Simulation summary

## In$_{2}$O$_{3}$ (amorphous), O atom (bonded to 4 In; 2.46 Å from the defect) at an O vacancy holding two H (charge +2; as one H on metal and a hydroxyl; the missing O was bonded to 4 In; nearest metals In at 2.1 Å, In at 2.1 Å, In at 2.4 Å, In at 2.6 Å and In at 3.5 Å)
r²SCAN results
remark: not checked against measurements; a learned potential made the glass; without the cell's charged background, about 0.2 eV higher per unit of positive charge; with the core hole its sign may differ
initial-state O 1s binding-energy shift (relative to its element's mean in the defect-free film): 0.02 eV
initial-state O 1s binding-energy shift (relative to the same atom without the defect): 0.16 eV